Calculated properties

Within TASK, YNi4In (F-43m) is found to have an average DOS within approximately ±0.4 eV of the Fermi level of 0.701 states/eV per atom.
Within DFT (PBEsol), Pb substituting for Al in ScAgCuAl (F-43m) (1 in 8) is found to have an average DOS within approximately ±0.4 eV of the Fermi level of 0.367 states/eV per atom.
Sr₄Ca₆Pd₃Ir (P1, #1) was studied in DFT-LDA, where its average DOS within approximately ±0.4 eV of the Fermi level equals 0.476 states/eV per atom.
Within BEEF-vdW, Co₅WSi₄ (P4/mmm, #123) is found to have an average DOS within approximately ±0.4 eV of the Fermi level of 0.626 states/eV per atom, a spin polarization P close to the Fermi level of -4.41 % and a highest spin magnetic moment among all atomic sites of 0.547 μB.
Within r2SCAN+rVV10+SOC, Ga₃AlP₂Sb₂ (P3m1, #156) is found to have an average DOS within approximately ±0.4 eV of the Fermi level of 0.046 states/eV per atom.
A N atom occupying a Se lattice site (site 5 of 7) in W₃ReSSe₇ (Pm, #6) (14.3% N-doped) was studied in r2SCAN+rVV10, where its average DOS within approximately ±0.4 eV of the Fermi level equals 0.140 states/eV per atom, its total magnetization of the cell equals 0.000 μB and its highest spin magnetic moment among all atomic sites equals 0.000 μB.
A neutral Ni vacancy in TiNi₂Si₂ (I4/mmm, #139) (25-atom host supercell) was studied in DFT (PBEsol), where its average DOS within approximately ±0.4 eV of the Fermi level equals 0.630 states/eV per atom.
Within rev-vdW-DF2, a La atom occupying a Ba lattice site in BaAg₂Sn₂ (I4/mmm, #139) (site fraction 1/5) is found to have an average DOS within approximately ±0.4 eV of the Fermi level of 0.384 states/eV per atom.
Within optB88-vdW, a Bi atom occupying a Mo lattice site (site 1 of 3) in Mo₃VS₃Te₅ (P1, #1) (site fraction 1/6) is found to have an average DOS within approximately ±0.4 eV of the Fermi level of 0.501 states/eV per atom.
Within BEEF-vdW, a neutral Pt-on-Rh antisite defect in YScRhPt (P4mm, #99) (32-atom host supercell) is found to have an average DOS within approximately ±0.4 eV of the Fermi level of 0.599 states/eV per atom.
A neutral Mg-on-Ba antisite defect in BaMgAgGa (R3m, #160) (32-atom host supercell) was studied in r2SCAN meta-GGA, where its average DOS within approximately ±0.4 eV of the Fermi level equals 0.486 states/eV per atom.
An Al atom occupying a Si lattice site in TiRuSi (Pnma, #62) (site fraction 1/8) was studied in mBEEF, where its average DOS within approximately ±0.4 eV of the Fermi level equals 0.458 states/eV per atom.
A Cl atom occupying a S lattice site (site 3 of 7) in TaW₃S₇Te (P3m1, #156) (site fraction 1/28) was studied in HSE03, where its average DOS within approximately ±0.4 eV of the Fermi level equals 0.216 states/eV per atom.
A neutral W-on-Rh antisite defect in W₃RhB₃ (Cmcm, #63) (42-atom host supercell) was studied in DFT-LDA, where its average DOS within approximately ±0.4 eV of the Fermi level equals 0.397 states/eV per atom.
An In atom occupying a Ti lattice site (site 1 of 2) in NbWTi₂O₈ (Pmmm, #47) (site fraction 1/6) was studied in r2SCAN meta-GGA, where its average DOS within approximately ±0.4 eV of the Fermi level equals 0.480 states/eV per atom.
Within DFT (PBEsol), a Co atom occupying a Fe lattice site (next to 4 Fe and 8 Ni) in Fe₅Ni₄ (I4/mmm, #139) (site fraction 1/15) is found to have an average DOS within approximately ±0.4 eV of the Fermi level of 0.988 states/eV per atom, a spin polarization P close to the Fermi level of -44.22 %, a total magnetization of the cell of 45.42 μB and a highest spin magnetic moment among all atomic sites of 2.640 μB.